At the DSH level, Li2AlIrO4 in P2/m (biaxially strained by +2% in the (100) plane, cell otherwise fixed) shows a theoretical smallest valence-to-conduction band gap at the same k-point of 5.117 eV.
According to HSE06, YZrAl4 in F-43m has a lowest ω_opt(Γ) (< 0 if imaginary) of 159.0 cm⁻¹.